{"formula": "Sr2CrNbO6", "sg": "C2/m", "case": "spins ferromagnetic", "xc": "HSE06", "maximum local spin moment [μB]": 2.784}
{"formula": "Rb3OsSe4", "sg": "I4/mmm", "xc": "PBEsol+SOC", "total magnetic moment per atom [μB per atom]": 0.10}
{"formula": "Sn2Ge3SSe4", "sg": "R3m", "xc": "HSE06", "computed Eg [eV]": 0.51}
{"formula": "F6 K2 La1 Na1", "sg": "P4/mcc, no. 124", "xc": "BLYP+D3", "me* [m_0]": 0.57}